First-principles data

According to r2SCAN with HSE06's shift, amorphous Si24Te45S23Se8 (remark: a learned potential made the glass; this method failed a lab check: Tauc gap, between like materials) has a calculated Tauc gap of 1.14 eV. According to r2SCAN with HSE06's shift, amorphous Hf85Si10Ta5 oxide (remark: a learned potential made the glass) has a calculated Tauc gap of 5.33 eV and an index of refraction at 633 nm of 2.079. At the HSE level, amorphous As27Ge14Te59 (remark: a learned potential made the glass) shows a calculated band gap excluding tail states of 1.32 eV. At the r2SCAN+rVV10 level, amorphous Ge15Te78Se7 (remark: a learned potential made the glass) shows a material density of 5.459 g/cm^3, an elastic modulus of 19.5 GPa, a CN_avg of 2.43, a mean nearest-neighbour bond distance of 2.706 Å and a formation energy per atom (E_form) of 0.0617 eV per atom.